First-principles data

formula & space group & method & calculated lowest direct bandgap [eV] \\
\hline
Zn5Se2Te3 & R3m & AM05 & 0.660 \\
Li$_2$SnMg$_2$Te$_4$ & C2/m & PBEsol & 0.944 \\